Computed values

AlGaO3 (R3) | DFT (PBEsol) | bulk modulus 189 GPa
CoFeMn (I4mm) | PET-OMat-S (machine-learned potential) | bulk modulus 114 GPa
Li2ClF (110) (P4/mmm), 7.1-Å-thick slab | r2SCAN meta-GGA | E_surf -0.05 J m-2
TiPbCl6 (R3), 2D sheet, 1L | HSE03 (remark: doubtful) | VBM depth below vacuum 8.19 eV
GaPtLi2 (F-43m) | DFT (PBEsol) | calculated band gap 0.00 eV
wurtzite MgTe (P63mc), (11-20) surface, 13.7 Å film | PBE0@PBE | EA 2.64 eV
In2Sc3N5 (C2/m), neutral N_i center, 30-atom supercell | PW91 | cell spin magnetic moment 1 μB | highest spin moment of any atom 0.306 μB
Sn3ZrBa4P4Cl4, 2D sheet | DFT (PBE) (remark: doubtful: it includes the strain energy of another functional's geometry) | ΔEf -1.12 eV atom⁻¹